gas-phase dissociative ionization e⁻ + SnCl(NMe2)2 → SnCl(NMe2) + NMe2⁺ + 2 e⁻; r2SCAN-D4//ωB97X-D3(BJ) (remark: not checked against measurements; a ground state's spin is unsure; the ion is taken intact, though it has a lower isomer); thermochemical threshold at 0 K: 9.35 eV
the gas-phase dissociative electron attachment e⁻ + PbMe2 → PbMe + CH3⁻; PBE0-D3(BJ)//ωB97X-D3(BJ) (remark: not checked against measurements); thermochemical threshold at 0 K: 1.91 eV
Cl⁺ fragment ion production via e⁻ + GaCl₂(OSiH₃) → GaCl(OSiH₃) + Cl⁺ + 2e⁻ in the gas phase; CCSD(T)//ωB97X-D3(BJ) (remark: not checked against measurements); thermochemical threshold at 0 K: 17.12 eV
reaction HfFCl₃(g) + e⁻ → HfCl₃⁺(g) + F(g) + 2e⁻; B2GP-PLYP-D3(BJ)//ωB97X-D3(BJ) (remark: not checked against measurements); thermochemical threshold at 0 K: 14.61 eV
the gas-phase dissociative ionization e⁻ + Cu(acac)(CO) → Cu(CO) + acac⁺ (rearranged) + 2 e⁻, acac: acetylacetonato; ωB97M-V//ωB97X-D3(BJ) (remark: not checked against measurements); thermochemical threshold at 0 K: 12.76 eV
dissociative electron ionisation of isolated GaH₃(PH₃) (products: GaH₃, PH₃⁺, 2 e⁻); ωB97M-V//ωB97X-D3(BJ) (remark: not checked against measurements); thermochemical threshold at 0 K: 10.27 eV
the gas-phase dissociative ionization e⁻ + GaMe(nBu) → Ga(nBu) + CH3⁺ + 2 e⁻; r2SCAN-D4//ωB97X-D3(BJ) (remark: not checked against measurements); thermochemical threshold at 0 K: 11.65 eV
the gas-phase dissociative electron attachment e⁻ + SnF3 → SnF2 + F⁻; CCSD(T)//ωB97X-D3(BJ) (remark: not checked against measurements); thermochemical threshold at 0 K: -0.78 eV
gas-phase ion-pair formation e⁻ + SiEt(OMe)3 → SiEt(OMe)2⁺ + OCH3⁻ + e⁻; PBE0-D3(BJ)//ωB97X-D3(BJ) (remark: not checked against measurements); thermochemical threshold at 0 K: 9.48 eV
the gas-phase dissociative ionization e⁻ + TaHCl → TaH⁺ + Cl + 2 e⁻; ωB97M-V//ωB97X-D3(BJ) (remark: not checked against measurements; a ground state's spin is unsure); thermochemical threshold at 0 K: 12.05 eV
dissociative attachment process e + Mo(O)H₂ → H + Mo(O)H⁻ in the gas phase; r2SCAN-D4//ωB97X-D3(BJ) (remark: not checked against measurements; a ground state's spin is unsure); thermochemical threshold at 0 K: 1.62 eV
the gas-phase dissociative ionization e⁻ + SiF → Si⁺ + F + 2 e⁻; B2GP-PLYP-D3(BJ)//ωB97X-D3(BJ) (remark: not checked against measurements); thermochemical threshold at 0 K: 14.03 eV
gas-phase dissociative electron attachment e⁻ + GaMe(PH3) → Ga(PH3)⁻ + CH3; CCSD(T)//ωB97X-D3(BJ) (remark: not checked against measurements); thermochemical threshold at 0 K: 2.27 eV
H⁺ fragment ion production via e⁻ + SnH₂(NH₃) → SnH(NH₃) + H⁺ + 2e⁻ in the gas phase; B2GP-PLYP-D3(BJ)//ωB97X-D3(BJ) (remark: not checked against measurements); thermochemical threshold at 0 K: 16.25 eV
the gas-phase dissociative ionization e⁻ + IrO2H2 → Ir(O)H2 + O⁺ + 2 e⁻; PBE0-D3(BJ)//ωB97X-D3(BJ) (remark: not checked against measurements); thermochemical threshold at 0 K: 18.57 eV
gas-phase dissociative electron attachment e⁻ + SiMeCl3 → SiMeCl2 + Cl⁻; r2SCAN-D4//ωB97X-D3(BJ) (remark: not checked against measurements); thermochemical threshold at 0 K: 1.11 eV
reaction InH₂Cl(g) + e⁻ → InH₂⁺(g) + Cl(g) + 2e⁻; r2SCAN-D4//ωB97X-D3(BJ) (remark: not checked against measurements); thermochemical threshold at 0 K: 10.96 eV
the gas-phase ion-pair formation e⁻ + LaCl2(NEtMe) → LaCl(NEtMe)⁺ + Cl⁻ + e⁻; ωB97M-V//ωB97X-D3(BJ) (remark: not checked against measurements); thermochemical threshold at 0 K: 6.91 eV
gas-phase ion-pair formation e⁻ + GeMe2(OMe) → GeMe(OMe)⁺ + CH3⁻ + e⁻; CCSD(T)//ωB97X-D3(BJ) (remark: not checked against measurements); thermochemical threshold at 0 K: 9.78 eV
reaction POI₂(g) + e⁻ → POI⁺(g) + I(g) + 2e⁻; r2SCAN-D4//ωB97X-D3(BJ) (remark: not checked against measurements); thermochemical threshold at 0 K: 10.62 eV
gas-phase dissociative electron attachment e⁻ + AsCl2(NHtBu) → AsCl(NHtBu)⁻ + Cl; r2SCAN-D4//ωB97X-D3(BJ) (remark: not checked against measurements); thermochemical threshold at 0 K: 2.02 eV
gas-phase dissociative electron attachment e⁻ + C6H5Br → C6H4Br⁻ (SMILES Brc1[c]cccc1) + H, parent molecule: bromobenzene; PBE0-D3(BJ)//ωB97X-D3(BJ) (remark: not checked against measurements); thermochemical threshold at 0 K: 3.06 eV
gas-phase dissociative ionization e⁻ + SiMe2(NC4H8) → SiMe(NC4H8) + CH3⁺ + 2 e⁻, ligand: pyrrolidino; r2SCAN-D4//ωB97X-D3(BJ) (remark: not checked against measurements); thermochemical threshold at 0 K: 12.25 eV
dissociative attachment process e + WF₂Cl₂ → F + WFCl₂⁻ in the gas phase; B2GP-PLYP-D3(BJ)//ωB97X-D3(BJ) (remark: not checked against measurements; a ground state's spin is unsure); thermochemical threshold at 0 K: 3.61 eV